Calculations on PbTe$_2$ (No. 140) with AM05 yield a density of states within about 0.2 eV of the Fermi level of 0.166 states/eV per atom.
Calculations on Sc$_2$PtAg (No. 123) with GGA-PBEsol (remark: doubtful) yield a density of states within about 0.2 eV of the Fermi level of 0.729 states/eV per atom and a mean Fermi velocity of 5.026 10⁵ m/s.
With SOGGA, we obtain for ZrTaSnTe$_6$ (No. 156) a density of states within about 0.2 eV of the Fermi level of 0.547 states/eV per atom.
With GGA-PBEsol, we obtain for PtPdCu6 (P4/mmm) (on the lattice of PtNiCu6) a density of states within about 0.2 eV of the Fermi level of 0.419 states/eV per atom.
With LDA (VWN), we obtain for TiIr$_5$ (No. 65) a density of states within about 0.2 eV of the Fermi level of 0.833 states/eV per atom.
With mBEEF, we obtain for Ga$_3$AlN$_3$As (No. 6) (biaxial ε$_∥$ = -1.2%, (001) plane) a density of states within about 0.2 eV of the Fermi level of 0.048 states/eV per atom.
With AM05, we obtain for AgSb$_3$O$_6$ (No. 10) (lattice fixed to that of AgBi$_3$O$_6$) a density of states within about 0.2 eV of the Fermi level of 0.279 states/eV per atom.
With GGA-PBEsol, we obtain for Zn4Ag4Ge (I4/mmm) a density of states within about 0.2 eV of the Fermi level of 0.270 states/eV per atom, a shear modulus (Hill average) of 21.43 GPa, a Young's modulus (Hill average) of 60.12 GPa, an elastic constant C11 of 143.0 GPa, an elastic constant C12 of 77.10 GPa and an elastic constant C13 of 93.05 GPa.
With LAK, we obtain for Ba$_2$CaNbO$_6$ (No. 12) (ε_[100] = -4.5%, uniaxial) a density of states within about 0.2 eV of the Fermi level of 0.926 states/eV per atom.
Calculations on ZrAuZn$_2$ (No. 225) (lattice fixed to that of TiAuZn$_2$) with WC yield a density of states within about 0.2 eV of the Fermi level of 0.472 states/eV per atom and a mean Fermi velocity of 4.604 10⁵ m/s.
Calculations on Sn3Cu2In (P-6m2) with mBEEF yield a density of states within about 0.2 eV of the Fermi level of 0.398 states/eV per atom.
With r2SCAN meta-GGA, we obtain for In2B2AsSb3 (P-4m2) a density of states within about 0.2 eV of the Fermi level of 0.055 states/eV per atom.
Calculations on MoNi$_4$ (No. 87) (biaxial ε$_∥$ = +1.5%, (001) plane) with DFT-LDA yield a density of states within about 0.2 eV of the Fermi level of 0.962 states/eV per atom, an energy relative to the unstrained cell of 4.036 meV/atom and a mean in-plane stress, positive in tension of 4.032 GPa.
With r2SCAN meta-GGA, we obtain for RhZn2Ga (P63/mmc) a density of states within about 0.2 eV of the Fermi level of 0.436 states/eV per atom.
Calculations on TiAl3-type TaPd$_3$ (biaxial ε$_∥$ = +1.5%, (001) plane) with HSE06 hybrid DFT yield a density of states within about 0.2 eV of the Fermi level of 0.282 states/eV per atom, a mean Fermi velocity of 6.724 10⁵ m/s, an energy relative to the unstrained cell of 6.851 meV/atom and a mean in-plane stress, positive in tension of 4.718 GPa.
Calculations on TaAg$_2$Al$_3$ (No. 99) with GGA-PBEsol yield a density of states within about 0.2 eV of the Fermi level of 0.428 states/eV per atom, a Drude plasma energy (mean over directions) of 5.050 eV, a Drude plasma energy (in the basal plane) of 5.541 eV, a Drude plasma energy (along c) of 3.885 eV, a resistivity times mean free path, ρλ (mean over directions) of 12.41 10⁻¹⁶ Ω m² and a resistivity times mean free path, ρλ (in the basal plane) of 10.65 10⁻¹⁶ Ω m².